| formula | case | theory | remark | result |
|---|---|---|---|---|
| As-substituted Si (Fd-3m, dopant site fraction 3.12%, dopant density 1.5×10²¹ cm⁻³) | periodic array of neutral dopants, at the undoped r2SCAN lattice, no spin-orbit coupling | DFT (r2SCAN) | not checked against measurements | EF − EC (undoped host with the same number of electrons in jellium) 0.350 eV |
| P-4m2 Si3Ge containing P_Ge substitutional defects at 1.9×10²⁰ cm⁻³ (1.56% of all Ge sites) | ordered alloy, periodic array of neutral dopants, at the undoped r2SCAN lattice, no spin-orbit coupling | TASK on r2SCAN geometries | not checked against measurements | height of the Fermi level above the conduction band bottom for rigid-band doping of the pure crystal to the same free-electron density 0.267 eV; rigid-band density of states at the Fermi level of the undoped host at the same electron concentration 1.8e+21 per eV per cm³ |
| heavily antimony-doped 3C-SiC (F-43m) with 0.926% carbon-site substitution (4.5×10²⁰ cm⁻³) | periodic array of neutral dopants, at the undoped r2SCAN lattice, no spin-orbit coupling | LAK on r2SCAN geometries | not checked against measurements | penetration of the Fermi level into the conduction band 0.228 eV |
| GaAs (F-43m) at a substitutional Ge doping level of 6.9×10²⁰ cm⁻³ (Ga-site dopant fraction x = 3.12%) | periodic array of neutral dopants, at the undoped r2SCAN lattice, no spin-orbit coupling | DFT (r2SCAN) | not checked against measurements | height of the Fermi level above the conduction band bottom for rigid-band doping of the pure crystal to the same free-electron density 0.747 eV; rigid-band density of states at the Fermi level of the undoped host at the same electron concentration 3.3e+21 per eV per cm³ |
| Ti-doped InGaZnO4 (R3m, 6.25% of Ga sites, 7.7×10²⁰ cm⁻³) | crystal with Ga and Zn in separate layers, periodic array of neutral dopants, at the undoped r2SCAN lattice, no spin-orbit coupling | DFT (r2SCAN) | not checked against measurements | EF − EC (undoped host with the same number of electrons in jellium) 1.003 eV |
| GaN (P63mc) with O on 6.25% of the N sites (2.7×10²¹ cm⁻³) | periodic array of neutral dopants, at the undoped r2SCAN lattice, no spin-orbit coupling | LAK on r2SCAN geometries | not checked against measurements; the Fermi level is uncertain | penetration of the Fermi level into the conduction band 1.797 eV |
| In2O3 (cubic, Ia-3) with 6.25% Ti occupancy of the In sublattice (1.9×10²¹ cm⁻³) | periodic array of neutral dopants, site beside 6 O, at the undoped r2SCAN lattice, site symmetry 2, no spin-orbit coupling | DFT (r2SCAN) | not checked against measurements; another form is close in energy, and other methods may prefer it | EF − EC (undoped host with the same number of electrons in jellium) 1.702 eV |
| 4H-SiC:As (P63mc, [As] = 1.0×10²¹ cm⁻³, 2.08% of C sites) | periodic array of neutral dopants, site beside 4 Si (hexagonal), at the undoped r2SCAN lattice, site symmetry 3m, no spin-orbit coupling | DFT (r2SCAN) | not checked against measurements; another form is close in energy, and other methods may prefer it; the Fermi level is uncertain | penetration of the Fermi level into the conduction band 0.309 eV |
| Hf-doped InGaZnO4 (R3m, 25% of Ga sites substituted, 3.1×10²¹ cm⁻³) | crystal with Ga and Zn in separate layers, periodic array of neutral dopants, at the undoped r2SCAN lattice, no spin-orbit coupling | LAK on r2SCAN geometries | not checked against measurements | EF − EC (undoped host with the same number of electrons in jellium) 1.961 eV |
| InAs (F-43m) at a substitutional Ge doping level of 2.8×10²⁰ cm⁻³ (In-site dopant fraction x = 1.56%) | periodic array of neutral dopants, at the undoped r2SCAN+rVV10 lattice, no spin-orbit coupling | DFT (r2SCAN) | not checked against measurements; the sampled k-points may miss some valleys | EF − EC (undoped host with the same number of electrons in jellium) 1.201 eV |
| GaN (P63mc) at a doping level of 2.7×10²¹ cm⁻³ (6.25% substitution of Ga by Ge) | periodic array of neutral dopants, at the undoped r2SCAN lattice, no spin-orbit coupling | TASK on r2SCAN geometries | not checked against measurements; the Fermi level is uncertain | penetration of the Fermi level into the conduction band 1.889 eV |
| InAs (F-43m) at a substitutional Se doping level of 2.8×10²⁰ cm⁻³ (As-site dopant fraction x = 1.56%) | periodic array of neutral dopants, at the undoped r2SCAN+rVV10 lattice, no spin-orbit coupling | LAK on r2SCAN geometries | not checked against measurements | height of the Fermi level above the conduction band bottom for rigid-band doping of the pure crystal to the same free-electron density 1.073 eV; rigid-band density of states at the Fermi level of the undoped host at the same electron concentration 1.8e+21 per eV per cm³ |
| P-4m2 phase of Si3Ge with antimony substituted for 2.08% of its germanium atoms (2.5×10²⁰ dopants per cm³) | ordered alloy, periodic array of neutral dopants, at the undoped r2SCAN lattice, no spin-orbit coupling | DFT (r2SCAN) | not checked against measurements | height of the Fermi level above the conduction band bottom for rigid-band doping of the pure crystal to the same free-electron density 0.253 eV; rigid-band density of states at the Fermi level of the undoped host at the same electron concentration 2.5e+21 per eV per cm³ |
| InAs (F-43m) at a substitutional Sn doping level of 5.6×10²⁰ cm⁻³ (In-site dopant fraction x = 3.12%) | periodic array of neutral dopants, at the undoped r2SCAN+rVV10 lattice, no spin-orbit coupling | LAK on r2SCAN geometries | not checked against measurements | height of the Fermi level above the conduction band bottom for rigid-band doping of the pure crystal to the same free-electron density 1.183 eV; rigid-band density of states at the Fermi level of the undoped host at the same electron concentration 3.2e+21 per eV per cm³ |
| heavily tin-doped β-Ga2O3 (C2/m) with dopants occupying 4.17% of the gallium sites (1.6×10²¹ atoms/cm³) | periodic array of neutral dopants, site beside 6 O, at the undoped r2SCAN lattice, site symmetry m, no spin-orbit coupling | DFT (r2SCAN) | not checked against measurements | height of the Fermi level above the conduction band bottom for rigid-band doping of the pure crystal to the same free-electron density 1.358 eV; rigid-band density of states at the Fermi level of the undoped host at the same electron concentration 2.3e+21 per eV per cm³ |
| InGaZnO4 (R3m) with Ge on 6.25% of the In sites (7.7×10²⁰ cm⁻³) | crystal with Ga and Zn in separate layers, periodic array of neutral dopants, at the undoped r2SCAN lattice, no spin-orbit coupling | TASK on r2SCAN geometries | not checked against measurements | EF − EC (undoped host with the same number of electrons in jellium) 0.925 eV |